Simulation summary

InPSTe3 (P1, #1) was studied in PBEsol, where its volume equals 31.0 Å³/atom.
Within LDA, TiPtGe (P-6m2, #187) is found to have a volume of 14.8 Å³/atom.